Simulation summary

Within HSE06 hybrid DFT, NaCdF3 (R3c) (+1% uniaxial strain along [11-20]) is found to have a cell length a of 5.769 Å, a c of 15.16 Å, a volumetric mass density of 4.359 g/cm3, an average nearest-neighbour interatomic distance of 2.229 Å, a shortest Na–X distance (X in the first shell) of 2.274 Å and a maximum first-shell Na–neighbour separation r_max of 2.408 Å.

GaAl4As4Sb (No. 44) ((001) biaxial strain, ε = +0.75%) was studied in HSE06 hybrid DFT, where its cell volume per atom equals 24.1 A^3/atom.

Within BLYP, Pd3NiAu2 (No. 123) (AFM stacking of FM (110) layers) is found to have a net magnetization of 0.00 μ_B/atom.

V2Ga3Si (Fdd2) was studied in r2SCAN meta-GGA, where its N(E) within ~0.4 eV of EF equals 0.612 states/eV per atom.

Within HSE06 hybrid DFT, BiSbTe2O7 (No. 15) is found to have a cell volume per atom of 17.2 A^3/atom.

LiSb3O4Br2 (No. 38) ((100) biaxial strain, ε∥ = +2%, ε⊥ = 0) was studied in GGA-PBEsol, where its hole effective mass (harmonic mean over directions) equals 0.922 m₀, its E_strain equals 5.321 meV per atom and its average in-plane stress (tensile positive) equals 2.327 GPa.

Within PET-OMat-S (machine-learned potential), Ag4Cd4Bi (I4/mmm) is found to have a cell volume per atom of 21.2 A^3/atom.

LiMgSc8Cd2Zn4 (P2/m) was studied in r2SCAN meta-GGA, where its mean bond length between the Cd site and its 8 nearest neighbours equals 2.972 Å.

Within MACE-MPA-0 (machine-learned potential), MgZnSn2O6 (No. 146) is found to have a cell volume per atom of 11.6 A^3/atom.

VWB4 (No. 51) was studied in PBEsol+DMFT, where its computed energy band gap equals 0.00 eV.

Ga2Al2NAs3 (P-4m2) (+2.25% biaxial strain in the (001) plane) was studied in GFN1-xTB (tight binding), where its E_strain equals 5.752 meV per atom and its average in-plane stress (tensile positive) equals 1.993 GPa.

CsTlIn2ICl3 (No. 1) (P1 chemical order, 45% hetero-pairs) was studied in GGA-PBEsol, where its bulk elastic modulus equals 11 GPa.

C2H6N10O2 (No. 2) (external pressure of 1.5 GPa) was studied in GLLB-SC (remark: doubtful), where its hole effective mass (harmonic mean over directions) equals 3.421 m₀.

Within r2SCAN meta-GGA, Li5PSe (P4/mmm) (on the lattice of Li5PS) is found to have a CBM effective mass of 0.48 m₀.

Ga7Bi3As2Sb2 (No. 160) was studied in PET-MAD-S 1.6 (machine-learned potential), where its cell volume per atom equals 28.5 A^3/atom.

Within DFT-LDA, Zr3HfSe2Te6 (P2/m) (+2.4% biaxial strain in the (010) plane) is found to have a N(E) within ~0.4 eV of EF of 0.291 states/eV per atom.

chalcopyrite copper gallium telluride (+1% [110] uniaxial strain, lateral dimensions fixed) was studied in DFT-LDA, where its computed minimum direct band gap equals 0.166 eV. When unstrained CuGaTe2 (chalcopyrite, I-42d) is measured, the band gap is 1.23 eV.

Within PBEsol+SOC, TaCrIr6 (No. 123) is found to have a computed energy band gap of 0.00 eV.

Be2Hg2ZnTe5 (No. 119) was studied in HSE06 hybrid DFT, where its computed minimum direct band gap equals 1.476 eV.

Within r2SCAN meta-GGA, NbSn (No. 198) is found to have a volumetric mass density of 8.706 g/cm3, an average nearest-neighbour interatomic distance of 2.764 Å, a cell length a of 5.445 Å and a minimum distance from Sn to any other atom of 2.764 Å.

Within r²SCAN+SOC, SrMgAg2In2 (P-3m1) (-0.5% biaxial strain in the (0001) plane) is found to have a N(E) within ~0.2 eV of EF of 0.392 states/eV per atom and an average in-plane stress (tensile positive) of -0.737 GPa.

Al8As7Sb (R3) was studied in HSE06 hybrid DFT, where its computed minimum direct band gap equals 0.723 eV and its median optical excitation energy equals 3.899 eV.

Within SOGGA11, Sn5SSe3Te (I4mm) (-1% uniaxial strain along [001]) is found to have a computed energy band gap of 0.00 eV.

Within HSE06 hybrid DFT, SrCdYTaO6 (No. 216) (in the SrMgYTaO6 lattice) (remark: doubtful: two programs disagree under PBEsol) is found to have a CBM effective mass of 0.67 m₀.